Computed values

* loss of one H atom from adsorbed HCOO to the Rh(111) surface, leaving CO2* and H*, at a CO precoverage of 6.0 per nm², slab cell with a surface area of 1.01 nm²: rev-vdW-DF2 (remark: this method missed its lab check on clean surfaces' barriers; the barrier may be too high, as the path starts above the reactants' lowest state) activation barrier from the adsorbed reactant 1.25 eV, reverse activation barrier from the separately adsorbed products 1.18 eV, energy of the transition state less that on the clean surface, both relative to the gas 0.33 eV
* the reaction Ti(HI)N* → TiN* + HI* on N/Ti-terminated TiN(100): RPBE//rev-vdW-DF2 (remark: the top lies below the separated reactants or products) activation barrier from the adsorbed reactant 0.41 eV
* dissociation of Si3H8* into SiH3SiHSiH3* and H* on the Si-terminated (112) surface of tetragonal MoSi2 precovered with 16.9 Si/nm², slab cell with a surface area of 1.24 nm²: r2SCAN+rVV10//rev-vdW-DF2 (remark: the same calculation in rev-vdW-DF2 missed its lab check on clean surfaces' barriers; the surface itself rearranges; the layer rearranges into a lower form than its reference; the layer has a lower arrangement that the search missed; counts from the reactant's rearranged layer) activation barrier from the adsorbed reactant 0.44 eV, reverse activation barrier from the separately adsorbed products 2.04 eV
* the reaction NH3* → NH2* + H* on N-terminated ε-TaN(10-11): optB88-vdW//rev-vdW-DF2 (remark: the same calculation in rev-vdW-DF2 missed its lab check) activation barrier from the adsorbed reactant 0.85 eV, energy of the transition state relative to the gas-phase reactant -0.87 eV
* surface decomposition of CH3CHCH* to CH2CHCH* + H* on the Si termination of CoSi2(111): rev-vdW-DF2 (remark: this method missed its lab check) activation barrier from the adsorbed reactant 1.25 eV
* the reaction CH3NH2* → CH2NH2* + H* on Si-terminated IrSi(011) (axes b < a < c): r2SCAN+rVV10//rev-vdW-DF2 (remark: the same calculation in rev-vdW-DF2 missed its lab check) activation barrier from the adsorbed reactant 1.67 eV, energy of the transition state relative to the gas-phase reactant -0.15 eV
* elementary step CHNH2* + * → CNH2* + H* on Ru(10-11): RPBE//rev-vdW-DF2 activation barrier from the adsorbed reactant 0.44 eV
* formation of MoH* and H* from MoH2* on the Mo/N-terminated β-Mo2N(001) slab: RPBE//rev-vdW-DF2 activation barrier from the adsorbed reactant 0.75 eV
* elementary step Hf(NH)Cl4* → HfCl4* + NH* on HfN(100) with mixed Hf/N termination: rev-vdW-DF2 (remark: this method missed its lab check; the program warned about an electronic state; the barrier may be too low, as DFT didn't follow the whole path) activation barrier from the adsorbed reactant 2.00 eV
* reaction Hacac* → acac* + H* on Al/Ir-terminated IrAl(110), Hacac: acetylacetone (enol), acac: acetylacetonate: r2SCAN+rVV10//rev-vdW-DF2 (remark: the same calculation in rev-vdW-DF2 missed its lab check) activation barrier from the adsorbed reactant 0.20 eV, energy of the transition state relative to the gas-phase reactant -1.56 eV
* reaction Mo(C6H6)2* → Mo(cyclo[CCHCHCHCHCH])(C6H6)* + H* on Mo(110) precovered with 4.6 H per nm², slab cell with a surface area of 1.75 nm²: r2SCAN+rVV10//rev-vdW-DF2 (remark: the same calculation in rev-vdW-DF2 missed its lab check on clean surfaces' barriers) activation barrier from the adsorbed reactant 0.78 eV, energy of the transition state less that on the clean surface, both relative to the gas 0.12 eV
* the reaction Al(N(CH3)2)3Cl* → Al(N(CH3)2)2Cl* + N(CH3)2* on Al-terminated RuAl(100): r2SCAN+rVV10//rev-vdW-DF2 (remark: the same calculation in rev-vdW-DF2 missed its lab check) activation barrier from the adsorbed reactant 0.70 eV
* surface decomposition of SiBr3Cl* to SiBr2Cl* + Br* on the Si termination of Mo3Si(110): r2SCAN+rVV10//rev-vdW-DF2 (remark: the same calculation in rev-vdW-DF2 missed its lab check; DFT didn't follow the whole path) activation barrier from the adsorbed reactant 0.20 eV, energy of the transition state relative to the gas-phase reactant -0.46 eV
* elementary step WO2Cl* + * → WO2* + Cl* on W(110): rev-vdW-DF2 (remark: this method missed its lab check) activation barrier from the adsorbed reactant 0.40 eV
* HBr* → Br* + H* on the Si-terminated C49-TiSi2(021) surface (a < c < b): rev-vdW-DF2 (remark: this method missed its lab check) activation barrier from the adsorbed reactant 0.02 eV, energy of the transition state relative to the gas-phase reactant -0.24 eV
* the reaction CO2* → CO* + O* on Pt(111): optB88-vdW//rev-vdW-DF2 (remark: the same calculation in rev-vdW-DF2 missed its lab check) activation barrier from the adsorbed reactant 1.19 eV, energy of the transition state relative to the gas-phase reactant 0.97 eV